clean TiN(100) surface, reaction Mo(CO)6 → Mo(CO)5* + CO* at a full inhibitor layer of pivalic acid (bound by tBuCOOH → C5H9O2* + ½ H2; 3.9 per nm²), 1.78 nm² surface unit cell, gas-phase pressure of 10 Pa; transition-state theory on optB88-vdW//r2SCAN+rVV10 (remark: not checked against measurements; from a constrained structure, not a true saddle; its electronic state is in doubt; the reference layer relaxed to a lower form; with estimated vibrations); base-10 logarithm of the unimolecular rate constant from the adsorbed state in s⁻¹ at 250 °C -46.4
amorphous Si3N4 with 4.3 NH2 and 4.3 NH per nm², reaction Mo(CO)6 → MoC6O6(NH2)* (in which the surface's Si-N bond parts, with what it took from the surface in brackets) at a full inhibitor layer of octylphosphonic acid (bound by OctPO3H2 + NH2* → PC8H18O3* + NH3; 4.3 per nm²), 1.16 nm² cell, gas at 10 Pa; transition-state theory on HSE06-D3(BJ)//r2SCAN+rVV10 (remark: not checked against measurements; from a constrained structure, not a true saddle; its edge-sharing tetrahedra may be unusually reactive; one patch of a glass that a learned potential made; other bonds change too; the slab has a lower form; with estimated vibrations); base-10 logarithm of the unimolecular rate constant from the adsorbed state in s⁻¹ at 250 °C -68.3
OH-terminated amorphous InGaZnO4 (6.9 OH nm⁻²), reaction Ru(tmm)(CO)3 → Ru(tmm)(CO)2* + CO (Ru(tmm)(CO)3 = tricarbonyl(trimethylenemethane)ruthenium) at a full inhibitor layer of aniline (bound by aniline + OH* → C6H6N* + H2O; 4.3 per nm²), 1.16 nm² surface unit cell, gas-phase pressure of 10 Pa; transition-state theory on HSE06-D3(BJ)//r2SCAN+rVV10 (remark: not checked against measurements; from a constrained structure, not a true saddle; its electronic state is in doubt; one patch of a glass that a learned potential made; the slab has a lower form; with estimated vibrations); base-10 logarithm of the unimolecular rate constant from the adsorbed state in s⁻¹ at 250 °C -35.0
OH-terminated amorphous SiO2 (4.1 OH nm⁻²), reaction RuCpEt(CO)2 → Ru(C5H5)Et(CO)* + CO (RuCpEt(CO)2 = dicarbonyl(cyclopentadienyl)(ethyl)ruthenium) at a full inhibitor layer of acetic acid (bound by AcOH + OH* → C2H3O2* + H2O; 3.4 per nm²), less one molecule per cell,, 1.45 nm² surface unit cell, gas-phase pressure of 10 Pa; transition-state theory on optB88-vdW//r2SCAN+rVV10 (remark: not checked against measurements; an unconfirmed saddle; one patch of a glass that a learned potential made; the slab has a lower form; with estimated vibrations); base-10 logarithm of the unimolecular rate constant from the adsorbed state in s⁻¹ at 250 °C -7.4
amorphous Al2O3 with 7.2 OH per nm², reaction O-H* + AlMe2(OiPr) → O-AlMe2* + iPrOH (AlMe2(OiPr) = isopropoxodimethylaluminium) at a full inhibitor layer of aniline (bound by aniline + OH* → C6H6N* + H2O; 4.5 per nm²), less one molecule per cell,, 1.11 nm² cell, gas at 10 Pa; transition-state theory on optB88-vdW//r2SCAN+rVV10 (remark: not checked against measurements; from a constrained structure, not a true saddle; one patch of a glass that a learned potential made; the slab has a lower form; the top may be a constrained point on the way into the layer; with estimated vibrations); base-10 logarithm of the unimolecular rate constant from the adsorbed state in s⁻¹ at 250 °C 1.1
Ru(0001)-(1×1)-H with H in fcc sites, reaction MoOCl4 → MoCl4* + O*, 1.01 nm² surface unit cell, gas-phase pressure of 10 Pa; transition-state theory on optB88-vdW//r2SCAN+rVV10 (remark: r2SCAN+rVV10 missed its lab check on sticking probabilities; another reaction may be faster; crowded by its periodic images; the adsorbed molecule is an ion; with estimated vibrations); base-10 logarithm of the unimolecular rate constant from the adsorbed state in s⁻¹ at 250 °C -4.1
amorphous MoO3 with 4.1 × 10¹⁴ OH/cm² (model of Mo native oxide), reaction [C5H5N]* + Ru(tmm)(CO)3 → [C5H5N]Ru(tmm)(CO)2* + CO (Ru(tmm)(CO)3 = tricarbonyl(trimethylenemethane)ruthenium) at a full inhibitor layer of pyridine (bound by pyridine → C5H4N* + H*; 2.0 per nm²), 1.46 nm² surface unit cell, gas-phase pressure of 10 Pa; transition-state theory on rev-vdW-DF2//r2SCAN+rVV10 (remark: not checked against measurements; a structure isn't fully relaxed; from a constrained structure, not a true saddle; one patch of a glass that a learned potential made; with estimated vibrations); base-10 logarithm of the unimolecular rate constant from the adsorbed state in s⁻¹ at 250 °C -8.9
bare Cu(111), reaction CoCp(CO)2 → Co(CO)2* + C5H5* (CoCp(CO)2 = dicarbonyl(cyclopentadienyl)cobalt), 0.88 nm² cell, gas at 10 Pa; transition-state theory on rev-vdW-DF2//r2SCAN+rVV10 (remark: this method missed its lab check on sticking probabilities; a lower path may exist; a structure isn't fully relaxed; its electronic state is in doubt; the path was followed in a higher electronic state; the saddle may be that of another motion; with estimated vibrations); base-10 logarithm of the unimolecular rate constant from the adsorbed state in s⁻¹ at 250 °C 7.2
OH-terminated amorphous HfO2 (6.7 OH nm⁻²), reaction O-H* + Hf(NMe2)4 → O-Hf(NMe2)3* + HNMe2 (Hf(NMe2)4 = tetrakis(dimethylamido)hafnium) at a full inhibitor layer of benzotriazole (bound by benzotriazole + OH* → C6H4N3* + H2O; 4.2 per nm²), less one molecule per cell,, 1.19 nm² surface unit cell, gas-phase pressure of 10 Pa; transition-state theory on HSE06-D3(BJ)//r2SCAN+rVV10 (remark: not checked against measurements; a lower path may exist; a surface atom is drawn up, over an unknown barrier; an unconfirmed saddle; one patch of a glass that a learned potential made; with estimated vibrations); base-10 logarithm of the unimolecular rate constant from the adsorbed state in s⁻¹ at 250 °C -14.8
H-passivated Ge(100)-2×1 with each dimer atom bonded to one H, reaction Si2H6 → SiH2(SiH3)* + H*, 1.28 nm² surface unit cell, gas-phase pressure of 10 Pa; transition-state theory on rev-vdW-DF2//r2SCAN+rVV10 (remark: this method missed its lab check on sticking probabilities; with estimated vibrations); base-10 logarithm of the unimolecular rate constant from the adsorbed state in s⁻¹ at 250 °C -2.9
bare Co(0001), reaction RuCpEt(CO)2 → Ru(C5H5)(CO)2* + Et* (RuCpEt(CO)2 = dicarbonyl(cyclopentadienyl)(ethyl)ruthenium), 0.84 nm² cell, gas at 10 Pa; transition-state theory on rev-vdW-DF2//r2SCAN+rVV10 (remark: this method missed its lab check on sticking probabilities; a lower path may exist; a structure isn't fully relaxed; with estimated vibrations); base-10 logarithm of the unimolecular rate constant from the adsorbed state in s⁻¹ at 250 °C 8.1
hexagonal-phase La2O3(0001) hydroxylated to 10.0 OH groups/nm², reaction O-H* + Hf(NMe2)4 → O-Hf(NMe2)3* + HNMe2 (Hf(NMe2)4 = tetrakis(dimethylamido)hafnium) at a full inhibitor layer of butanethiol (bound by BuSH + OH* → C4H9S* + H2O; 5.8 per nm²), 1.20 nm² surface unit cell, gas-phase pressure of 10 Pa; transition-state theory on ωB97M-V//r2SCAN+rVV10 (remark: not checked against measurements; from a constrained structure, not a true saddle; the slab has a lower form; the surface has many forms, and lower ones may exist; with estimated vibrations); base-10 logarithm of the unimolecular rate constant from the adsorbed state in s⁻¹ at 250 °C -95.6